Computed values

RPBE run on F diffusion along the coincidence interface of Rh(111) with Al-terminated α-Al2O3(0001), matched at 3:1 surface cells, rotated by 30°, Al2O3 strained by -2.2% and -2.2% (remark: the same calculation in r2SCAN missed its lab check; an idealized interface; some host atoms leave their sites in the lowest form; the cell's two interfaces act on each other across the thin layer) finished: ΔE(F_i) relative to the most stable F state there = 1.89 eV